* amorphous In-Ga-Zn-O (In:Ga:Zn = 2:1:1), In atom (with a share of the trapped electrons; neighbours O at 2.16, 2.17 and 2.38 Å; nearest metal Zn at 2.71 Å; 5.19 Å from the defect) at interstitial H (charge -1; as a hydroxyl; nearest metals In at 2.5 Å, In at 2.7 Å, Zn at 2.8 Å, Zn at 2.8 Å and In at 2.9 Å): LAK on r2SCAN geometries (remark: such values missed their lab check, which had only other elements; a learned potential made the glass; the structure isn't a minimum in HSE06; metals trap two of the electrons, and in HSE06 such forms are almost never as stable as charge +1; includes a lasting rearrangement of the glass) ¹¹⁵In nuclear quadrupole coupling constant (C_Q) 389 MHz, EFG tensor asymmetry 0.80
* interstitial nitrogen in the Σ9 (221)[1-10] symmetrical tilt boundary of CsCl-structured NiAl, 4.06 solute atoms/nm²: LAK + Landauer transport (remark: the same calculation in r2SCAN missed its lab check on pure metals' clean boundaries; a lower structure may exist; may not be converged) solute contribution to the specific grain boundary resistance 0.62 fΩ m², area-specific resistance 1.80 fΩ m², mean electron reflection probability 65.5 %, conductance per area from the Landauer formula 0.3645 ×10¹⁵ S/m²